Computed values

Li4(OH)3Cl (#11) by r2SCAN meta-GGA -> lattice vibrational free energy at 50 K 132 meV per atom, lattice vibrational free energy at 100 K 131 meV per atom, lattice vibrational free energy at 200 K 124 meV per atom, lattice vibrational free energy at 298 K 111 meV per atom, lattice vibrational free energy at 600 K 41 meV per atom, lattice vibrational free energy at 1000 K -102 meV per atom
YSb3O9 (#11) by r2SCAN meta-GGA -> lattice vibrational free energy at 50 K 73 meV per atom, lattice vibrational free energy at 100 K 72 meV per atom, lattice vibrational free energy at 200 K 65 meV per atom, lattice vibrational free energy at 298 K 50 meV per atom, lattice vibrational free energy at 600 K -28 meV per atom, lattice vibrational free energy at 1000 K -186 meV per atom